DFT results

compound, system, theory, remark, areal density of contacts from the film's N to the electrode's Co [per nm²], shortest length of contacts from the film's N to the electrode's Co [Å], mean length of contacts from the film's N to the electrode's Co [Å], areal density of contacts from the film's N to the electrode's Al [per nm²], shortest length of contacts from the film's N to the electrode's Al [Å], mean length of contacts from the film's N to the electrode's Al [Å]
CoAl(110)/wz-Ga₀.₆₇Sc₀.₃₃N(0001)/CoAl(110) stack in short circuit, "8 cation planes thick, ordered alloy with zigzag chains of the rarer cation, CsCl-type CoAl strained to fit the film, abrupt single-domain model, at the interface that the polarization points away from", r2SCAN+rVV10, not checked against measurements; the electrode is strained by up to 6.6%, 9.4, 1.99, 2.11, 7.0, 2.06, 2.11